Computed values

- gas-phase ion-pair formation e⁻ + Et2S2 → CH3CH2SS⁻ + C2H5⁺ + e⁻, parent molecule: diethyl disulfide: r2SCAN-D4//ωB97X-D3(BJ) (remark: not checked against measurements) thermodynamic energy threshold E_thr at 0 K 8.86 eV